HSE06 on r2SCAN+rVV10 geometries predicts that a free-standing HfO2 slab (parent phase: tetragonal P42/nmc, orientation: (110), cation layers: 6) (indexed on a 3.6 × 3.6 × 5.2 Å cell, with 2 NH3 taken up on each face per 26 Å² cell) (remark: not checked against measurements; the lowest empty level may be a vacuum state; the film left that phase as it relaxed, and what it became depends on the search; the phase may yet survive in DFT; sensitive to the arrangement of H; the k-mesh can miss a band edge) has a χ (mean of both faces) of 0.63 eV and a calculated band gap (counting any surface states) of 3.84 eV. r2SCAN+rVV10 predicts that a free-standing (010) film of 6 cation layers cut from polar orthorhombic (Pca21) ZrO2 (polar axis c, at -1.5% biaxial strain, bare) (remark: not checked against measurements; the k-mesh can miss a band edge) has a bulk-referenced electron affinity (average of the two surfaces) of 3.06 eV. one-shot HSE06 on r2SCAN+rVV10 orbitals and geometries predicts that a vacuum-separated Hf0.5Zr0.5O2 (111) slab containing 5 cation planes and constructed from the non-centrosymmetric orthorhombic structure (space group Pca2_1) (polar axis c, Hf and Zr in alternate planes, with 4 H2O taken up on each face per 45 Å² cell) (remark: not checked against measurements; some molecules are loosely bound and turn easily; sensitive to the arrangement of H; the k-mesh can miss a band edge) has an electron affinity (EA) based on the bulk conduction band edge, on the face with positive polarisation charge of 0.13 eV and a depth of the bulk conduction band minimum below the vacuum level of the negative polar face of 1.58 eV.